First-principles data

| Formula | Space group | Method | Remark | Heat of formation [eV atom⁻¹] |
|---|---|---|---|---|
| monoclinic Y2C3N6 | C2/m, no. 12 | LAK | doubtful: it includes the strain energy of another functional's geometry | -1.04 |
| WAl | P4/nmm | rev-vdW-DF2 | doubtful: it includes the strain energy of another functional's geometry | -0.10 |
| orthorhombic TaWMo intermetallic | Fmm2, no. 42 | r2SCAN+rVV10 | doubtful: it includes the strain energy of another functional's geometry | -0.08 |
| PrAlGe | I41md | DFT (PBEsol) | - | -0.62 |
| monoclinic Sr4MgZnSb2As2 | Cm, no. 8 | DFT (r2SCAN) | - | -1.13 |
| hexagonal zirconium niobium nitride ZrNb3N4 | P-6m2, no. 187 | r2SCAN+D3(BJ)-ATM+SOC | doubtful: it includes the strain energy of another functional's geometry | -1.49 |
| cubic titanium ruthenium iron germanide TiRuFeGe | F-43m, no. 216 | PET-OMat-S (machine-learned potential) | - | -0.55 |
| Ni2SnSb | P-6m2 | OFR2 | doubtful: it includes the strain energy of another functional's geometry | -0.30 |
| trigonal Ru2Co3Ni intermetallic | P3m1, no. 156 | hybrid DFT (HSE06) | doubtful: it includes the strain energy of another functional's geometry | 0.05 |
| tetragonal cadmium mercury telluride Cd4HgTe5 | I-4m2, no. 119 | DFT (PBEsol) | - | -0.33 |
| tetragonal V3Mo2Rh intermetallic | P4/mmm, no. 123 | MACE-MPA-0 (machine-learned potential) | - | -0.20 |
| tetragonal barium lanthanum oxide BaLa2O2 | I4/mmm, no. 139 | MACE-MPA-0 (machine-learned potential) | - | -2.38 |
| tetragonal ZrPd5In4 intermetallic | P4/mmm, no. 123 | optB88-vdW | doubtful: it includes the strain energy of another functional's geometry | -0.49 |
| tetragonal NbIr2 intermetallic | I4_1/amd, no. 141 | OFR2 | - | -0.61 |
| orthorhombic strontium bismuth oxide Sr2Bi2O5 | Pnma, no. 62 | DFT (r2SCAN) | - | -2.13 |
| monoclinic MgZnSSe | Pm, no. 6 | DFT (LDA) | - | -1.06 |
| orthorhombic Rh3Cu2Ag2 intermetallic | Cmcm, no. 63 | DFT (r2SCAN) | - | 0.15 |
| tetragonal HfGeO4 | P4/nbm, no. 125 | r2SCAN+D3(BJ)-ATM | - | -2.82 |
| orthorhombic lanthanum copper oxide LaCuO3 | Pbcm, no. 57 | SevenNet-0 (machine-learned potential) | - | -2.06 |
| tetragonal Ru2CoAl2 intermetallic | I4/mmm, no. 139 | DFT (r2SCAN) | - | -0.33 |
| NbCr6SnGe5 | P-6m2 | TM | doubtful: it includes the strain energy of another functional's geometry | -0.10 |
| rhombohedral Ba3Ca3AsP5 | R3, no. 146 | optB88-vdW | doubtful: it includes the strain energy of another functional's geometry | -1.18 |
| monoclinic cesium iodide CsI2 | C2/m, no. 12 | AM05 | - | -1.17 |
| monoclinic titanium oxide Ti5O | C2/c, no. 15 | hybrid DFT (HSE06) | doubtful: it includes the strain energy of another functional's geometry | -1.00 |